Computed values

When orthorhombic TiV$_{3}$Mn$_{4}$B$_{4}$ [Amm2] is calculated with SevenNet-l3i5 (machine-learned potential), the G$_{VRH}$ is 120.1 GPa, the Young's modulus (Voigt–Reuss–Hill average) is 312.4 GPa, the highest Γ-point phonon frequency of the simulation cell is 724.7 cm-1, the Poisson's ratio (Hill) is 0.300, the polycrystalline longitudinal elastic wave velocity v$_{l}$ is 7.985 km/s and the transverse sound velocity v$_{t}$ of the polycrystalline aggregate is 4.266 km/s.